crystal, symmetry, method, remark, result
AlCrY2O6, "P4/mmm, no. 123", CHGNet 0.3.0 (machine-learned potential), not the ground state, c44 89.48 GPa; ν (Hill average) 0.303; polycrystalline longitudinal sound velocity 7.920 km/s; isotropic aggregate VS 4.212 km/s; Debye temperature ΘD from the average sound velocity 632.8 K
Na2FeH4, I4/mmm, PET-OMat-S (machine-learned potential), -, c44 33.58 GPa; ν (Hill average) 0.171; polycrystalline longitudinal sound velocity 6.067 km/s; isotropic aggregate VS 3.820 km/s; Debye temperature ΘD from the average sound velocity 590.5 K
SnAl6Ag, "P4/mmm, no. 123", PET-MAD-S 1.6 (machine-learned potential), -, c44 22.16 GPa; ν (Hill average) 0.373; polycrystalline longitudinal sound velocity 4.914 km/s; isotropic aggregate VS 2.210 km/s; Debye temperature ΘD from the average sound velocity 287.0 K
NbMoSnC, P-3m1, PET-OMAD-S (machine-learned potential), -, c44 85.33 GPa; ν (Hill average) 0.324; polycrystalline longitudinal sound velocity 5.371 km/s; isotropic aggregate VS 2.739 km/s; Debye temperature ΘD from the average sound velocity 370.4 K
AgAlF6, "R-3, no. 148", SevenNet-0 (machine-learned potential), -, c44 34.58 GPa; ν (Hill average) 0.223; polycrystalline longitudinal sound velocity 3.950 km/s; isotropic aggregate VS 2.358 km/s; Debye temperature ΘD from the average sound velocity 328.1 K
Sn2CaSrO6, "P4/mmm, no. 123", MACE-MPA-0 (machine-learned potential), -, c44 70.74 GPa; ν (Hill average) 0.262; polycrystalline longitudinal sound velocity 6.758 km/s; isotropic aggregate VS 3.840 km/s; Debye temperature ΘD from the average sound velocity 531.6 K
Mn3Fe7, "P3m1, no. 156", MEAM (force field), -, c44 34.40 GPa; ν (Hill average) 0.381; polycrystalline longitudinal sound velocity 5.305 km/s; isotropic aggregate VS 2.329 km/s; Debye temperature ΘD from the average sound velocity 342.5 K
CdNaBr3, "R-3, no. 148", MACE-MPA-0 (machine-learned potential), -, c44 6.74 GPa; ν (Hill average) 0.337; polycrystalline longitudinal sound velocity 2.715 km/s; isotropic aggregate VS 1.347 km/s; Debye temperature ΘD from the average sound velocity 144.0 K
Ni2CrZn5O8, "P4/mmm, no. 123", SevenNet-0 (machine-learned potential), -, c44 46.37 GPa; ν (Hill average) 0.377; polycrystalline longitudinal sound velocity 5.883 km/s; isotropic aggregate VS 2.611 km/s; Debye temperature ΘD from the average sound velocity 406.0 K
Ga6As5Sb, "P3m1, no. 156", MACE-MPA-0+D3(BJ) (machine-learned potential), -, "c44 29.14 GPa; ν (Hill average) 0.292; hardness (Vickers, empirical estimate) 4.931 GPa; polycrystalline longitudinal sound velocity 4.567 km/s; isotropic aggregate VS 2.475 km/s; Debye temperature ΘD from the average sound velocity 286.1 K"
ErPS4, "I41/amd, no. 141", MACE-MPA-0 (machine-learned potential), -, c44 23.15 GPa; ν (Hill average) 0.349; polycrystalline longitudinal sound velocity 4.071 km/s; isotropic aggregate VS 1.960 km/s; Debye temperature ΘD from the average sound velocity 228.8 K
InSn2, I4/mmm, MACE-MPA-0 (machine-learned potential), doubtful: it relaxed to a cell whose proportions differ from the given one's by over 8%, c44 11.44 GPa; ν (Hill average) 0.430; polycrystalline longitudinal sound velocity 2.574 km/s; isotropic aggregate VS 0.903 km/s; Debye temperature ΘD from the average sound velocity 101.1 K